Calculations on Zr2InC in R3m, No. 160 with DFT-PBEsol yield a Debye characteristic temperature from elastic data of 432.2 K. With PET-OMAD-S (machine-learned potential), we obtain for InAl3P3As in Pmm2, No. 25 a Debye characteristic temperature from elastic data of 384.7 K. Calculations on Cd2Si2PAs3 in C2, No. 5 with DFT-PBEsol yield a Debye characteristic temperature from elastic data of 310.3 K. Calculations on V2WO8 in Cm, No. 8 with DFT-PBEsol yield a Debye characteristic temperature from elastic data of 467.8 K. With PET-OMat-S (machine-learned potential), we obtain for B4PAs2Sb in Pmm2, No. 25 a Debye characteristic temperature from elastic data of 628.5 K. Calculations on Li2CaSiS4 in I-42m, No. 121 with DFT-PBEsol yield a Debye characteristic temperature from elastic data of 399.5 K. With DFT-PBEsol, we obtain for CsIrS2 in R3m, No. 160 a Debye characteristic temperature from elastic data of 282.0 K. With DFT-PBEsol, we obtain for ScNiAl2 in Cmcm a Debye characteristic temperature from elastic data of 535.0 K. Calculations on Y2ScAlO6 in R-3, No. 148 with DFT-PBEsol yield a Debye characteristic temperature from elastic data of 583.1 K. With DFT-r2SCAN, we obtain for Al2SiTe in I-42d, No. 122 a Debye characteristic temperature from elastic data of 353.1 K. Calculations on CsZnAs in P63/mmc, No. 194 with DFT-PBEsol yield a Debye characteristic temperature from elastic data of 223.4 K. Calculations on PtPd2 in I4/mmm, No. 139 with DFT-r2SCAN yield a Debye characteristic temperature from elastic data of 251.0 K.